Simulation summary

- HgTi2Si2N5 in P3m1: r²SCAN+rVV10 solar absorption efficiency of a flat surface 49 %, negative of the ratio of the real to the imaginary part of the permittivity at 633 nm 0.40, spectral reflectance at 633 nm 46 %
- BaPt2Al2 in P4/nmm: r²SCAN+rVV10 solar absorption efficiency of a flat surface 34 %, intermediate-to-maximum principal plasma frequency ratio 1, ⟨σ_abs⟩/V over the 400–700 nm band for a small sphere in H₂O 30.8 μm² per μm³
- CaSc₂B₆ in P6/mmm, No. 191: r2SCAN meta-GGA solar absorption efficiency of a flat surface 55 %, negative of the ratio of the real to the imaginary part of the permittivity at 800 nm 0.00, spectral reflectance at 800 nm 24 %, daylight transmittance at a film thickness of 10 nm 41 %, difference in %R between polarizations (λ = 800 nm) 16 points
- Li₂MgIn₃ in Pmma, No. 51: r2SCAN meta-GGA solar absorption efficiency of a flat surface 19 %, negative of the ratio of the real to the imaginary part of the permittivity at 250 nm 2.34, spectral reflectance at 250 nm 75 %, daylight transmittance at a film thickness of 10 nm 24 %, difference in %R between polarizations (λ = 250 nm) 8 points